{"formula": "added Mo atom in borophosphosilicate glass, 3 B + 2 P per 14 Si", "case": "net charge 0, mean of per-cell minimum-energy sites", "xc": "DFT-r2SCAN", "remark": "not checked against measurements; the glass is a bond-switching model", "incorporation energy with respect to bulk Mo [eV]": 2.75, "solution energy (atomic Mo reference) [eV]": -2.86}
{"formula": "Ni3Si", "sg": "Pm-3m", "case": "Ta on Ni's site", "xc": "optB86b-vdW on r2SCAN geometries", "remark": "not checked against measurements", "defect formation energy of dissolved Ta, chemical potentials fixed by bulk Ta and bulk Ni [eV]": 0.96}
{"formula": "hexagonal TaSi₂", "sg": "P6₂22, no. 180", "case": "interstitial Rh", "xc": "optB86b-vdW on r2SCAN geometries", "remark": "not checked against measurements", "heat of solution of Rh from bulk rhodium [eV]": 2.15}
{"formula": "Mo3Al", "sg": "Pm-3n", "case": "Zn on Mo's site, rich limits set by the pure elements or spontaneous vacancies, ignoring other compounds", "xc": "PBEsol on r2SCAN geometries", "remark": "not checked against measurements", "solution energy of Zn under Mo-rich conditions, relative to bulk Zn [eV]": 1.65, "solution energy of Zn under Al-rich conditions, relative to bulk Zn [eV]": 1.33}
{"formula": "orthorhombic ZrSi₂", "sg": "Cmcm, no. 63", "case": "Pd-for-Zr substitution, Δμ_i ≤ 0 and vacancy E_f ≥ 0 as the only bounds on the rich limits, no limits from other compounds", "xc": "optB86b-vdW on r2SCAN geometries", "remark": "not checked against measurements", "solution energy of Pd under Zr-rich conditions, relative to bulk Pd [eV]": 2.59, "solution energy of Pd under Si-rich conditions, relative to bulk Pd [eV]": 0.58}
{"formula": "IrAl", "sg": "Pm-3m", "case": "I trapped at a vacancy of Al, I next to 8 Ir and 6 Al, including the vacancy's formation, I taken from I2 gas, removed Al referred to the pure element", "xc": "DFT-r2SCAN", "remark": "not checked against measurements; the real crystal is probably full of vacancies, unlike this ideal one", "energy of solution ΔE_sol (ZPE not included) [eV]": 8.71, "zero-point-corrected energy of solution ΔE_sol [eV]": 8.73}
{"formula": "Be interstitial in a-Ru₇₂B₂₈", "case": "relaxation started from the biggest holes in the network, averaged over sites", "xc": "DFT-r2SCAN", "remark": "not checked against measurements; a learned potential made the glass", "incorporation energy with respect to bulk Be [eV]": -0.62, "E_sol(TS) of the lowest-barrier hop, ref. bulk Be [eV]": 0.63}
{"formula": "Ir interstitial in a-Y₂O₃", "case": "net charge 0, mean of per-cell minimum-energy sites", "xc": "HSE06 on r2SCAN geometries", "remark": "not checked against measurements; a learned potential made the glass", "solution energy (atomic Ir reference) [eV]": -3.82}
{"formula": "hexagonal NbSi₂", "sg": "P6₂22, no. 180", "case": "Li-for-Nb substitution, Δμ_i ≤ 0 and vacancy E_f ≥ 0 as the only bounds on the rich limits, no limits from other compounds", "xc": "optB86b-vdW on r2SCAN geometries", "remark": "not checked against measurements", "solution energy of Li under Nb-rich conditions, relative to bulk Li [eV]": 2.37, "solution energy of Li under Si-rich conditions, relative to bulk Li [eV]": 0.78}
{"formula": "an extra Ge atom in amorphous W36Si14N50", "case": "relaxed from the largest voids, mean over sites", "xc": "RPBE on r2SCAN geometries", "remark": "not checked against measurements; a learned potential made the glass; the glass settled further at some sites", "incorporation energy with respect to bulk Ge [eV]": 0.80}
{"formula": "ZrB2", "sg": "P6/mmm", "case": "Ga on Zr's site, rich limits set by the pure elements or spontaneous vacancies, ignoring other compounds", "xc": "DFT-r2SCAN", "remark": "not checked against measurements; may not be converged with the cell's size", "solution energy of Ga under Zr-rich conditions, relative to bulk Ga [eV]": 5.29, "solution energy of Ga under B-rich conditions, relative to bulk Ga [eV]": 2.09}
{"formula": "NbN", "sg": "P-6m2", "case": "Au on Nb's site, rich limits set by the pure elements or spontaneous vacancies, ignoring other compounds", "xc": "optB86b-vdW on r2SCAN geometries", "remark": "not checked against measurements", "solution energy of Au under Nb-rich conditions, relative to bulk Au [eV]": 5.40, "solution energy of Au under N-rich conditions, relative to bulk Au [eV]": 2.73}
{"formula": "cubic AlRu", "sg": "Pm3̄m, no. 221", "case": "Hf-for-Al substitution, Δμ_i ≤ 0 and vacancy E_f ≥ 0 as the only bounds on the rich limits, no limits from other compounds", "xc": "RPBE on r2SCAN geometries", "remark": "not checked against measurements", "solution energy of Hf under Ru-rich conditions, relative to bulk Hf [eV]": -1.51, "solution energy of Hf under Al-rich conditions, relative to bulk Hf [eV]": -0.24}
{"formula": "orthorhombic MoN", "sg": "Pnma, no. 62", "case": "Zr-for-Mo substitution, Δμ_i ≤ 0 and vacancy E_f ≥ 0 as the only bounds on the rich limits, no limits from other compounds", "xc": "PBEsol on r2SCAN geometries", "remark": "not checked against measurements; the perfect host can distort, which makes this less sure", "solution energy of Zr under Mo-rich conditions, relative to bulk Zr [eV]": -1.83, "solution energy of Zr under N-rich conditions, relative to bulk Zr [eV]": -2.90}
{"formula": "an extra Mo atom in amorphous TeO2", "case": "charge +3, Fermi level at mid-gap, mean over cells' lowest sites", "xc": "DD-PBE0 on r2SCAN geometries", "remark": "not checked against measurements; a learned potential made the glass", "solution energy (atomic Mo reference) [eV]": -6.70}
{"formula": "WN", "sg": "Pm-3m", "case": "Ir on N's site", "xc": "optB86b-vdW on r2SCAN geometries", "remark": "not checked against measurements", "solution energy of Ir relative to bulk Ir and N₂ [eV]": 4.28}
{"formula": "hexagonal Ti₃SiC₂", "sg": "P6₃/mmc, no. 194", "case": "Pt-for-Si substitution", "xc": "DFT-r2SCAN", "remark": "not checked against measurements", "defect formation energy of dissolved Pt, chemical potentials fixed by bulk Pt and bulk Si [eV]": -0.13}
{"formula": "HfN", "sg": "Fm-3m", "case": "Cr on Hf's site", "xc": "DFT-r2SCAN", "remark": "not checked against measurements", "defect formation energy of dissolved Cr, chemical potentials fixed by bulk Cr and bulk Hf [eV]": 2.55}
{"formula": "VN", "sg": "P-6m2", "case": "interstitial Ir", "xc": "PBEsol on r2SCAN geometries", "remark": "not checked against measurements; it pushes an atom of N off its site", "heat of solution of Ir from bulk iridium [eV]": 13.49}
{"formula": "an extra Rh atom in amorphous Si2N2O", "case": "charge -1, Fermi level at mid-gap, mean over cells' lowest sites", "xc": "DFT-r2SCAN", "remark": "not checked against measurements; a learned potential made the glass", "incorporation energy with respect to bulk Rh [eV]": 1.69, "solution energy (atomic Rh reference) [eV]": -3.72}
{"formula": "NbAl3", "sg": "I4/mmm", "case": "K on Al's site, the lowest of the inequivalent sites, rich limits set by the pure elements or spontaneous vacancies, ignoring other compounds", "xc": "optB86b-vdW on r2SCAN geometries", "remark": "not checked against measurements", "solution energy of K under Nb-rich conditions, relative to bulk K [eV]": 4.46, "solution energy of K under Al-rich conditions, relative to bulk K [eV]": 5.02}
{"formula": "cubic CoSi₂", "sg": "Fm3̄m, no. 225", "case": "Zn-for-Si substitution, Δμ_i ≤ 0 and vacancy E_f ≥ 0 as the only bounds on the rich limits, no limits from other compounds", "xc": "RPBE on r2SCAN geometries", "remark": "not checked against measurements", "solution energy of Zn under Co-rich conditions, relative to bulk Zn [eV]": 0.60, "solution energy of Zn under Si-rich conditions, relative to bulk Zn [eV]": 1.21}
{"formula": "tetragonal Ta₄N₅", "sg": "I4/m, no. 87", "case": "Cd-for-Ta substitution", "xc": "RPBE on r2SCAN geometries", "remark": "not checked against measurements", "defect formation energy of dissolved Cd, chemical potentials fixed by bulk Cd and bulk Ta [eV]": 4.66}
{"formula": "Rh interstitial in a-MgAl₂O₄", "case": "q = +1, E_F = E_g/2 above the VBM, average of the lowest-energy sites of all cells", "xc": "DD-PBE0 on r2SCAN geometries", "remark": "not checked against measurements; a learned potential made the glass", "solution energy (atomic Rh reference) [eV]": -2.27}